First-principles data

monoclinic Li4Ni3O16Sb2Sn3 (space group Cm) / r2SCAN+U / spin-spiral energy gain over the lowest collinear state: 0.3 meV per magnetic atom